Computed values

Within PBEsol on r2SCAN geometries, Os on Ru's site at the coherent twin boundary on (111) in Ru [Fm-3m] (remark: not checked against measurements) is found to have a ΔE_seg (site adjacent to the fault plane, nearest position, negative = segregation favored) of -0.013 eV. the gas-phase protolysis IrF6 + HCOOH → Ir(HCOO)F5 + HF was studied in r2SCAN-D4//ωB97X-D3(BJ) (remark: the same calculation in ωB97M-V missed its lab check on transition metals' reaction enthalpies; strong spin-orbit coupling is left out), where its 298 K reaction enthalpy equals 44.8 kJ/mol.